a shorted capacitor of wurtzite Al0.86B0.14N (0001) between N-ended TiN(111) electrodes, 8 cation planes thick, ordered alloy with zigzag chains of the rarer cation, rock-salt TiN strained to fit the film, single domain by PBEsol on r2SCAN+rVV10 geometries (remark: the same calculation in HSE06 missed its lab check; an electrode reconstructed; an interface reacted) -> electron injection barrier at the electrode from which the polarization points away 3.18 eV, electron injection barrier at the electrode to which the polarization points 3.14 eV, EF − EV at the interface that the polarisation points away from 1.27 eV, hole barrier Φh at the interface with positive bound polarization charge 1.31 eV
rhombohedral LaAlO3 (R-3c), W on Al's site by HSE06 hybrid DFT (remark: spin-orbit coupling matters here, and is left out; less sure for a partly filled d or f shell; r2SCAN misplaces the host's 4f levels; a charge may not be stable; the host's gap may be too narrow) -> acceptor level (−/0) above Ev 5.45 eV, acceptor level (−/0) below Ec 0.03 eV
B1 TaC, Au-vacancy pair (AuTa–VTa), most stable configuration on the diffusion path by RPBE (remark: a rival form or path lies close; not checked against measurements) -> relaxation volume ΔV_rel 5.8 Å3
N(CH₃)₃* → CH₃N(CH₂)CH₃* + H* on the Al-terminated D0₂₃ ZrAl₃(110) surface by rev-vdW-DF2 (remark: this method missed its lab check) -> intrinsic activation energy of the surface step, from the adsorbed reactant 1.46 eV, transition-state energy relative to the gas-phase reactant 0.31 eV
vapor-phase exchange reaction of W(CH₃)₆ with SiH₃N(CH₃)₂ yielding W(N(CH₃)₂)(CH₃)₅ and SiH₃CH₃ by ωB97M-V//ωB97X-D3(BJ) (remark: not checked against measurements) -> activation enthalpy ΔH‡ at 298 K for the singlet pathway from isolated reactants 139.5 kJ mol⁻¹
Co(0001) clean surface, reaction Me* + H* → CH4 (ligand's removal by adsorbed hydrogen; following CH4 → Me* + H*), 0.84 nm² supercell by r2SCAN+rVV10 -> d(H–C) at the TS (bond formed) 1.43 Å, TS bond length r(H–Co), shortest of 3 bonds broken in the reaction 1.72 Å, TS bond length r(H–Co), longest of 3 bonds broken in the reaction 3.19 Å, TS bond length r(C–Co), shortest of 3 bonds broken in the reaction 2.39 Å, TS bond length r(C–Co), longest of 3 bonds broken in the reaction 2.45 Å, lower bound on ν_imag at the transition state 985 cm-1
amorphous indium gallium zinc oxide with an atomic ratio of In:Ga:Zn = 1:1:4, O atom (bonded to 1 In, 1 Ga and 2 Zn; 3.66 Å from the defect) at interstitial H (charge -1; as a hydroxyl; nearest metals Zn at 2.5 Å, Zn at 2.5 Å, Zn at 2.5 Å, Zn at 2.8 Å and Ga at 3.2 Å) by LAK on r2SCAN geometries (remark: such values missed their lab check; a learned potential made the glass; it may ionize in a larger cell; metals trap two of the electrons, and in HSE06 such forms are almost never as stable as charge +1) -> nuclear quadrupole coupling constant C_Q of ¹⁷O 3.88 MHz
wurtzite GaN (P63mc), Au on Ga's site, charge 0, spin 1, about Cs symmetry, nucleus: Au with 4 N at 2.12 to 2.20 Å, part of the defect and with the most spin by DD-PBE0 on HSE06 geometries (remark: transition-metal guests' couplings missed their lab check; the ground state is unsure; the orbital term is left out, and may be large) -> ¹⁹⁷Au Fermi contact term a_iso -92.2 MHz, axial hyperfine constant b of the ¹⁹⁷Au nucleus (where A∥ = a + 2b) -5.26 MHz
β-Si3N4(0001) with 6.0 NH2 and 6.0 NH per nm², reaction N-GaMe2* + N2H4 → N-GaMe(NHNH2)* + CH4 (co-reactant's ligand exchange; following N-H* + GaMe3 → N-GaMe2* + CH4; the grafted Ga is bonded to one N and one NH2 of the surface), 1.50 nm² cell by r2SCAN+rVV10 -> d_Ga–N (newly formed bond, final state) 1.96 Å, d_H–N (newly formed bond, final state) 1.03 Å
CN(ads) → C(ads) + N(ads) on Mo(321) covered with 9.0 C atoms nm⁻², supercell area of 1.11 nm² by harmonic transition-state theory on RPBE//rev-vdW-DF2 (remark: the surface itself rearranges; the search may have missed a lower arrangement of the layer; may include a further rebuilding of the surface) -> log10 kf(200 °C) in s⁻¹ -2.5, log10 kf(300 °C) in s⁻¹ 0.2, log10 kf(400 °C) in s⁻¹ 2.1, log10 of the reverse reaction rate per site in s⁻¹ at unit coverages and 300 °C -5.5
W (Im-3m), Co on W's site at the ⟨100⟩ edge dislocation, Burgers vector ⟨100⟩, line along ⟨011⟩, glide plane (011), one defect per 8.9 Å of line by r2SCAN on PBEsol geometries (remark: this method missed its lab check) -> segregation energy to the dislocation, sign chosen so that positive means attraction 2.11 eV
w-AlN, Li-Zn pair (LiAl–ZnAl), -1 charge state, spin-1, near-Cs symmetry by PBEsol on HSE06 geometries -> combined contribution of all aluminum atoms to the net spin magnetisation 0.04 electrons, combined contribution of all lithium atoms to the net spin magnetisation 0.06 electrons, combined contribution of all nitrogen atoms to the net spin magnetisation 1.86 electrons, combined contribution of all zinc atoms to the net spin magnetisation 0.04 electrons
cubic ZnSe, Zn-site Cr (CrZn), N↑ − N↓ equivalent to 3 μB at q = +1 and 4 μB at q = 0 by HISS (remark: such barriers missed their lab check, and real ones can be far lower) -> hole capture barrier Eb (classical, CCD, initial charge state q = 0) 0.00 eV, Marcus-theory energy barrier to hole capture, initial charge 0 0.00 eV
amorphous indium gallium zinc oxide with an atomic ratio of In:Ga:Zn = 3:2:1, metal with a share of the trapped electrons at interstitial H (charge -1; with two electrons trapped on metals) by LAK ΔSCF on r2SCAN geometries (remark: not checked against measurements; a learned potential made the glass; most sites may ionize in a larger cell; some sites include a lasting rearrangement of the glass; most sites are probably less stable than at charge +1) -> 1σ of the In 3d CLS (N = 45 sites with In as that atom) 0.25 eV
argutite (GeO₂), Ge-site Zn (ZnGe), charge 0, spin 1, about Cs symmetry, nucleus: O with 2 Ge at 1.95 to 1.97 Å and 1 Zn at 2.09 Å, with the most spin by r2SCAN on HSE06 geometries -> e²qQ/h for ¹⁷O 0.89 MHz, net spin within the atom's Voronoi cell 0.528 electrons
amorphous indium gallium zinc oxide with an atomic ratio of In:Ga:Zn = 2:1:2, O atom (bonded to 2 In and 2 Zn; 2.92 Å from the defect) at interstitial H (charge +1; as a hydroxyl; nearest metals Zn at 2.4 Å, Zn at 2.5 Å, Zn at 2.5 Å, In at 2.6 Å and In at 3.0 Å) by HSE06 on r2SCAN geometries (remark: such values missed their lab check; a learned potential made the glass; includes a lasting rearrangement of the glass) -> nuclear quadrupole coupling constant C_Q of ¹⁷O 2.07 MHz